We ran ωB97M-V//ωB97X-D3(BJ) on the gas-phase reaction e + W(N$_{2}$) → N$_{2}$⁺ + W + 2e (remark: not checked against measurements; unsure, as CCSD(T) disagrees; includes a large, rough spin-orbit shift; a ground state's spin is unsure) and found that its 0 K thermochemical threshold energy is 16.69 eV.
When the reaction RhCp(CO)2* + O* → Rh(CO)2* + cyclo[CH(O)CHCHCHCH]* on Rh(111) precovered with 10.2 O per nm² (surface cell area 1.57 nm²) is calculated with harmonic transition-state theory on optB88-vdW//rev-vdW-DF2 (remark: the same calculation in rev-vdW-DF2 missed its lab check on clean surfaces' barriers; the barrier may be far too high, as the path may not begin at the reactant's lowest pose; the layer rearranges into a higher form than its reference, and a lower one may exist; the barrier may be too low, as DFT didn't follow the whole path; only an estimate, as no saddle converged; may be too fast, as any rise to the separated fragments isn't counted), the log10 of the forward rate coefficient in s⁻¹ per surface site at 200 °C, for unit coverages of the reactants is -16.7, the log10 of the forward rate coefficient in s⁻¹ per surface site at 300 °C, for unit coverages of the reactants is -11.3 and the log10 of the forward rate coefficient in s⁻¹ per surface site at 400 °C, for unit coverages of the reactants is -7.5.
When the electron-attachment-induced cleavage of vapor-phase Re(O)H into neutral ReO and the atomic hydrogen anion is calculated with CCSD(T)//ωB97X-D3(BJ) (remark: not checked against measurements; some of this molecule's thresholds have a large triples correction; a ground state's spin is unsure; lacks the spin-orbit correction), the 0 K thermochemical threshold energy is 2.33 eV.
We ran r²SCAN+rVV10 on the reaction C5H14NSi* + H2O → SiMe3(NMe2) + OH* at a full inhibitor layer of (dimethylamino)trimethylsilane (bound by SiMe3(NMe2) → SiC5H14N* + ½ H2; 2.0 per nm²) on clean Mo(110) surface (1.54 nm² supercell) and found that its d$_{TS}$(H–C) of the bond formed in the reaction is 1.45 Å, its O–H separation at the saddle point for the bond that breaks is 1.18 Å, its C-Mo interatomic distance at the TS geometry (shorter of two bonds broken in the reaction) is 2.44 Å, its longer of the two scissile C–Mo bond lengths in the TS geometry is 3.78 Å, its N–Mo separation at the saddle point for the bond that breaks is 2.46 Å and its lower limit on the imaginary-mode wavenumber at the TS is 1109 1/cm.
We ran r²SCAN on HSE06 geometries on an Al–In defect pair (Al$_{\mathrm{Si}}$–In$_{\mathrm{Si}}$) in diamond cubic Si (charge -1, spin 1/2, about C3v symmetry, nucleus: In with 3 Si at 2.52 Å and 1 Al at 2.71 Å, part of the defect, 2.71 Å from the atom with the most spin) (remark: the isotropic part lacks core polarization; in a test radical the isotropic part was over 25% off the all-electron value) and found that its ¹¹⁵In isotropic hyperfine constant is -21.4 MHz and its anisotropic ¹¹⁵In hyperfine interaction constant b (A∥ = a + 2b) is 141 MHz.
We ran PBE0-D3(BJ)//ωB97X-D3(BJ) on the H⁻ + CH$_{3}$CFCH channel in DEA to gaseous CH$_{3}$CF=CH$_{2}$ (parent molecule: 2-fluoropropene) (remark: not checked against measurements) and found that its 0 K thermochemical threshold energy is 4.18 eV.
When 2H-MoS$_{2}$:Nb (P63/mmc, [Nb] = 7.7×10²⁰ cm⁻³, 4.17% of Mo sites) (neutral dopants periodically arranged in the layered bulk, cell fixed to the undoped r2SCAN+rVV10 one, spin-orbit interaction omitted) is calculated with r²SCAN on r²SCAN+rVV10 geometries (remark: not checked against measurements), the E$_{V}$ − E$_{F}$ is 0.358 eV and the ε$_{c}$ − ε$_{F}$ is 1.346 eV.
When a Zn atom (bonded to 4 O; 2.92 Å from the defect) at interstitial H (charge -1; as a hydroxyl; nearest metals Ga at 2.3 Å, Zn at 2.6 Å, Ga at 2.7 Å, Zn at 2.9 Å and Zn at 3.3 Å) in amorphous In-Ga-Zn-O (In:Ga:Zn = 1:3:2) is calculated with HSE06 on r²SCAN geometries (remark: such values missed their lab check; a learned potential made the glass; metals trap two of the electrons, and in HSE06 such forms are almost never as stable as charge +1), the ⁶⁷Zn quadrupole coupling constant (C_Q) is 16.4 MHz.
We ran PBEsol (partly with r²SCAN force constants) + T-matrix and Boltzmann transport on B-site As (As$_{\mathrm{B}}$) in zinc blende BP (space group F$\bar{4}$3m) (N$_{defect}$ = 1E+20 cm-3, zero defect charge) (remark: the same calculation in r2SCAN missed its lab check; rough, as its electronic state depends on the k-points) and found that its average phonon-defect scattering rate at 1.5 THz is 0.51 ns⁻¹, its average phonon-defect scattering rate at 2 THz is 2.4 ns⁻¹, its average phonon-defect scattering rate at 3 THz is 220 ns⁻¹, its average phonon-defect scattering rate at 4 THz is 110 ns⁻¹, its average phonon-defect scattering rate at 6 THz is 78 ns⁻¹ and its average phonon-defect scattering rate at 8 THz is 110 ns⁻¹.
We ran r²SCAN+rVV10 on an inhibitor layer of ethanethiol (bound by EtSH + OH* → C2H5S* + H2O) on a-HfO$_{2}$ (6.7 OH/nm²) (1.19 nm² supercell) (remark: this method missed its lab check on layers' densities and losses; one patch of a glass that a learned potential made) and found that its ΔE per molecule added, θ = 0 → 0.8 nm⁻² is 0.02 eV, its ΔE per molecule added, θ = 0.8 → 1.7 nm⁻² is 0.02 eV, its ΔE per molecule added, θ = 1.7 → 2.5 nm⁻² is -0.11 eV, its ΔE per molecule added, θ = 2.5 → 3.3 nm⁻² is 0.23 eV and its ΔE per molecule added, θ = 3.3 → 4.2 nm⁻² is 0.57 eV.
When the reaction OH* + benzotriazole → C6H4N3* + H2O on a-SiO$_{2}$ (4.1 OH/nm²) (1.45 nm² supercell) is calculated with ωB97M-V//r²SCAN+rVV10 (remark: not checked against measurements; one patch of a glass that a learned potential made; the slab has a lower form), the E(adsorbed products) − E(separated reactants) is -0.37 eV, the reaction energy from the separated reactants to the separated products is 0.19 eV and the energy cost of desorbing the volatile by-product is 0.56 eV.
When an interstitial O$_{2}$ molecule in a-InGaZnO of composition In:Ga:Zn = 5:1:6 (at a site beside a void where it rests at charge 0 as a triplet O2 molecule, with O bonded to In at 2.64 Å, and O bonded to Zn at 2.29 Å, Zn at 2.38 Å, Fermi level at the conduction band minimum, against O2 gas) is calculated with HSE06 (relaxed in HSE06) (remark: a learned potential made the glass; not checked against measurements, and a related check on crystals missed; without dispersion; one site in one model; includes a lasting rearrangement of the glass), the E^f (q = -1) is 0.64 eV and the E^f (q = -2) is -0.16 eV.
When an O atom (bonded to 1 In and 2 Zn; to 2 In and 2 Zn without the defect; 3.23 Å from the defect) at interstitial H (charge -1; as a hydroxyl; nearest metals Zn at 2.7 Å, In at 2.8 Å, In at 2.8 Å, In at 2.8 Å and Zn at 2.9 Å) in amorphous In-Ga-Zn-O (In:Ga:Zn = 5:1:3) is calculated with LAK on r²SCAN geometries (remark: such values missed their lab check; a learned potential made the glass; it may ionize in a larger cell; metals trap two of the electrons, and in HSE06 such forms are almost never as stable as charge +1; includes a lasting rearrangement of the glass; the sign means little, as η is near 1), the nuclear quadrupole coupling constant C_Q of ¹⁷O is 3.66 MHz.
We ran HSE06 on free-standing InSe monolayer with Na at the In site (remark: the same atoms are lower as another defect; not checked against measurements) and found that its formation energy when neutral (from bcc Na and solid In) is 0.91 eV.
When the reaction B(C2H5)3(g) + H* → B(C2H5)2* + C2H6(g) (exchange with a surface group; the molecule's C atom bonds to the surface group's H atom, and the rest of the molecule stays on the surface) at a surface N adatom on H-passivated GaN(0001) (2×2) surface with N adatoms (1.05 nm² surface cell) is calculated with transition-state theory on r²SCAN+rVV10 (remark: not checked against measurements; a higher saddle may lie on the way), the log10[k(700 °C)/s⁻¹], starting from an intermediate is 5.3, the log10[k(900 °C)/s⁻¹], starting from an intermediate is 6.7 and the log10[k(1100 °C)/s⁻¹], starting from an intermediate is 7.6.
When Mg on Zn's site next to a vacancy of Zn in wurtzite ZnO (space group P63mc) (charge -1, spin 1/2, about Cs symmetry, nucleus: O with 3 Zn at 2.00 to 2.01 Å, with the most spin) is calculated with DD-PBE0 on HSE06 geometries, the ¹⁷O isotropic hyperfine coupling constant is -53.0 MHz, the uniaxial hyperfine constant b of the oxygen-17 nucleus (A∥ = a + 2b) is -123 MHz, the nuclear quadrupole coupling constant of ¹⁷O is -12.7 MHz and the N↑ − N↓ in the atom's Voronoi cell is 0.836 electrons.
We ran r²SCAN+rVV10 on a free-standing (-101) film of 8 cation layers cut from monoclinic (P21/c) ZrO2 (with 1 NH3 taken up on each face per 35 Å² cell) (remark: not checked against measurements) and found that its avg. cation Bader charge, cation layer no. 1 from surface, avg. of both faces is 2.61 e, its avg. cation Bader charge, cation layer no. 2 from surface, avg. of both faces is 2.67 e, its avg. cation Bader charge, cation layer no. 3 from surface, avg. of both faces is 2.67 e and its avg. cation Bader charge, cation layer no. 4 from surface, avg. of both faces is 2.67 e.
We ran r²SCAN+rVV10 on the reaction B-C + HF → B-F + H-C of one molecule with one B-C bond in amorphous SiBCN with 8 at.% H (Si$_{28}$B$_{24}$N$_{54}$C$_{8}$H$_{10}$ model) (attack on B bonded to 2 N and 1 C, at one 1.55 Å bond chosen for a low-energy TS, the leaving C linked to 3 B and 1 Si with angles of 93°, 99° and 105° to that bond) (remark: the glass is a bond-switching model; this glass's gap and easiest reactions may be those of defects) and found that its calculated zone-center band gap of the bare supercell before adding the molecule is 2.67 eV, its calculated E$_{g}$ (supercell, Γ, pre-reaction complex) is 2.67 eV, its calculated supercell bandgap at the Γ point in the transition state is 2.71 eV and its calculated Γ–Γ gap of the periodic cell in the product configuration is 2.53 eV.
When the product complex of the gas-phase ligand exchange Ir(acac)(CO)2 + AlCl3 → IrCl(CO)2 + Al(acac)Cl2 (singlet; acac: acetylacetonate) is calculated with ωB97X-D3(BJ), the relative entropy at 298 K and 1 bar (vs. separated reactants) is -162.8 J/(mol K), the additional inter-reactant Ir–Cl bond distance is 2.38 Å, the MBO of the extra Ir–Cl bond between the two reactants is 0.49 and the sum of Hirshfeld charges on the atoms of the first reactant is 0.06 e.
When vacant O site in amorphous In–Ga oxide (In:Ga = 2:1) (realization no. 5 of the 180-atom cell) is calculated with HSE06 (remark: a learned potential made the glass; not checked against measurements; corrected for the glass's own relaxation), the migration energy for long-range transport measured from the global-minimum site, charge state +2 is 1.04 eV.
We ran LAK on r²SCAN geometries on an In atom (bonded to 6 O; 3.63 Å from the defect) at interstitial H (charge -1; as H on metal; nearest metals Zn at 1.7 Å, Zn at 1.7 Å, Zn at 1.8 Å, Zn at 2.8 Å and In at 3.2 Å) in amorphous In-Zn oxide (In:Zn = 1:2) (remark: such values missed their lab check, which had only other elements; a learned potential made the glass; it may ionize in a larger cell; usually not the lowest form at this charge) and found that its nuclear quadrupole interaction constant C_Q(¹¹⁵In) is 302 MHz.
When a Zn atom (bonded to 4 O; 3.64 Å from the defect) at an O vacancy holding two H (charge 0; as two H on metals; the missing O was bonded to 1 In and 3 Zn; nearest metals Zn at 1.9 Å, Zn at 2.1 Å, Zn at 2.2 Å, In at 2.3 Å and Zn at 3.0 Å) in a-InZnO (In:Zn = 1:3) is calculated with r2SCAN (remark: not checked against measurements; a learned potential made the glass; with the core hole its sign may differ), the Zn 1s BE shift (initial state only) vs. mean Zn BE of the defect-free film is -0.32 eV and the initial-state Zn 1s core-level shift (CLS) from the same atom's binding energy in the pristine structure is -0.07 eV.
When an O atom (neighbours Ga at 1.87 Å (which has 3 O), Ga at 1.97 Å (5 O), Zn at 2.06 Å (4 O), Zn at 2.35 Å (4 O); 2.5 Å from the defect) at an O vacancy (charge +1; the missing O was bonded to 2 Ga and 1 Zn; nearest metals Ga at 1.6 Å, Zn at 2.2 Å, Ga at 2.7 Å, Zn at 2.9 Å and Ga at 3.4 Å) in amorphous In-Ga-Zn oxide (In:Ga:Zn = 2:1:2) is calculated with r2SCAN (remark: a learned potential made the glass; this form is never the stable one in HSE06), the integrated s spin density within the atom's PAW sphere is 0.005 electrons and the p component of the local spin magnetization in the PAW sphere is 0.044 electrons.
We ran r²SCAN+rVV10 on RP-structured Ca$_{2}$TiO$_{4}$ ((001)-oriented film, 0% in-plane biaxial strain, Pbca phase) (remark: not checked against measurements) and found that its effective coordination number of Ti is 6, its maximum Ti displacement from the ideal position is 0.00 Å and its maximum O displacement from the ideal position is 0.38 Å.